First-principles data

compound	symmetry	system	functional	remark	result
monoclinic HfO2	-	Nb–F complex (Nb_Hf–F_i), charge -2, spin 1, about C1 symmetry, nucleus: Hf with 7 O at 2.03 to 2.35 Å and 1 F at 2.27 Å, 3.38 Å from the atom with the most spin	r2SCAN on HSE06 geometries	-	Voronoi spin population of the atom 0.007 electrons
4H-SiC	P63mc	As on Si's site next to Si on C's site, 4H polytype, charge 0, spin 1/2, on the hexagonal site of C and the quasi-cubic site of Si, about Cs symmetry, nucleus: C with 3 Si at 1.87 to 1.88 Å and 1 As at 1.97 Å, 1.97 Å from the atom with the most spin, mean of 2 alike	r2SCAN on HSE06 geometries	this charge is never the stable one	Voronoi spin population of the atom 0.115 electrons
tetragonal HfSiO4	I4_1/amd	Al–Ti complex (Al_Si–Ti_Hf), charge +1, spin 1, about C1 symmetry, nucleus: Hf with 8 O at 2.05 to 2.29 Å, 2.2 Å from the atom with the most spin	HSE06	-	Voronoi spin population of the atom -0.009 electrons; local p-channel spin population (PAW-sphere projection) -0.001 electrons; d-projected spin magnetization within the atom's PAW sphere -0.009 electrons
cubic diamond (C)	-	Mg–H complex (Mg_C–H_i), charge +1, spin 1, about C3v symmetry, nucleus: C with 4 C at 1.52 to 1.55 Å, 2.28 Å from the atom with the most spin, mean of 6 alike	r2SCAN on HSE06 geometries	-	Voronoi spin population of the atom 0.041 electrons
diamond cubic Si	Fd-3m	Au–Sb complex (Au_Si–Sb_Si), charge +1, spin 1/2, about Cs symmetry, nucleus: Au with 3 Si at 2.41 to 2.42 Å and 1 Sb at 2.61 Å, part of the defect, 2.42 Å from the atom with the most spin	r2SCAN on HSE06 geometries	the ground state is unsure	Voronoi spin population of the atom 0.161 electrons
baddeleyite (ZrO2)	-	C–C complex (C_O–C_O), charge -1, spin 1/2, on the O site with 4 Zr at a mean 2.21 Å and the O site with 3 Zr at a mean 2.09 Å, about C1 symmetry, nucleus: C with 1 C at 1.44 Å and 3 Zr at 2.17 to 2.26 Å, part of the defect and with the most spin	r2SCAN on HSE06 geometries	this charge is never the stable one	Voronoi spin population of the atom 0.358 electrons
hafnium zirconium oxide HfZrO4	Pc	Y-on-Zr substitution (Y_Zr), polar orthorhombic phase, Hf and Zr in alternate (001) planes, charge 0, spin 1/2, about C1 symmetry, nucleus: Y with 7 O at 2.15 to 2.38 Å, part of the defect, 2.38 Å from the atom with the most spin	PBEsol on HSE06 geometries	a lower, rearranged state exists	Voronoi spin population of the atom -0.002 electrons
cubic Y2O3	Ia-3	Bi on Y's site, charge -1, spin 1/2, on the Y site with 6 O at a mean 2.28 Å, about C3 symmetry, nucleus: Y with 6 O at 2.24 to 2.34 Å, 3.74 Å from the atom with the most spin, mean of 3 alike	HSE06	this charge is never the stable one	Voronoi spin population of the atom 0.028 electrons; local p-channel spin population (PAW-sphere projection) 0.003 electrons; d-projected spin magnetization within the atom's PAW sphere 0.009 electrons; f-projected spin magnetization within the atom's PAW sphere 0.002 electrons
α-quartz SiO2	P3221	C on O's site next to interstitial K, charge 0, spin 1/2, about C1 symmetry, nucleus: Si with 3 O at 1.60 to 1.64 Å and 1 C at 1.84 Å, 1.84 Å from the atom with the most spin	HSE06	-	Voronoi spin population of the atom 0.012 electrons; local s-channel spin population (PAW-sphere projection) -0.005 electrons; local p-channel spin population (PAW-sphere projection) -0.005 electrons; d-projected spin magnetization within the atom's PAW sphere 0.006 electrons
zircon-type ZrSiO4	-	P–vacancy complex (P_Si–V_Zr), charge 0, spin 1/2, about C1 symmetry, nucleus: Si with 4 O at 1.63 Å, 3.46 Å from the atom with the most spin	DD-PBE0 on HSE06 geometries	this charge is never the stable one	Voronoi spin population of the atom 0.000 electrons
diamond-cubic Ge	Fd-3m	S on Ge's site next to interstitial O, at the measured lattice, charge +1, spin 1/2, about C1 symmetry, nucleus: Ge with 3 Ge at 2.43 to 2.45 Å, with the most spin	r2SCAN on HSE06 geometries	-	Voronoi spin population of the atom 0.401 electrons
rock salt MgO	-	Ni-on-Mg substitution (Ni_Mg), charge +1, spin 1/2, about D4h symmetry, nucleus: Ni with 6 O at 1.94 to 2.13 Å, part of the defect and with the most spin	DD-PBE0 on HSE06 geometries	-	Voronoi spin population of the atom 1.002 electrons
wurtzite GaN	P63mc	Sc on Ga's site next to interstitial N, charge +2, spin 1/2, about Cs symmetry, nucleus: Sc with 6 N at 2.02 to 2.40 Å, part of the defect, 2.36 Å from the atom with the most spin	HSE06	-	Voronoi spin population of the atom 0.021 electrons; local s-channel spin population (PAW-sphere projection) -0.001 electrons; local p-channel spin population (PAW-sphere projection) -0.001 electrons; d-projected spin magnetization within the atom's PAW sphere 0.017 electrons
rutile SnO2	P42/mnm	Nb on Sn's site next to a vacancy of Sn, charge -2, spin 1/2, about C1 symmetry, nucleus: Sn with 6 O at 2.02 to 2.07 Å, 2.06 Å from the atom with the most spin	r2SCAN on HSE06 geometries	-	Voronoi spin population of the atom -0.007 electrons
α-Al2O3	-	Y–O complex (Y_Al–O_i), charge +2, spin 1, about C1 symmetry, nucleus: Y with 8 O at 2.07 to 2.96 Å, part of the defect, 4.21 Å from the atom with the most spin	DD-PBE0 on HSE06 geometries	-	Voronoi spin population of the atom 0.003 electrons
cubic GaAs	-	O–Si complex (O_As–Si_Ga), charge +1, spin 1/2, about C1 symmetry, nucleus: Ga with 4 As at 2.45 to 2.47 Å, 4.09 Å from the atom with the most spin	DD-PBE0 on HSE06 geometries	this charge is never the stable one	Voronoi spin population of the atom 0.021 electrons